Computed values

VTi₂ZrSi₄ in Pmm2, No. 25; PET-OMAD-S (machine-learned potential); min. optical phonon freq. at Γ (imag. as negative) 63.46 cm⁻¹
TeMoO₆ in Pm, No. 6; rVV10; formation energy per atom -1.36 eV atom⁻¹
NbFeO₄ in Cmmm, No. 65, (001)-layered antiferromagnetic order; PBEsol; mass density 5.401 g/cm^3; avg. NN distance r_NN 1.978 Å
PtCoSi₂ in Pmc2₁, No. 26; r2SCAN; atomic volume 13.2 Å^3/atom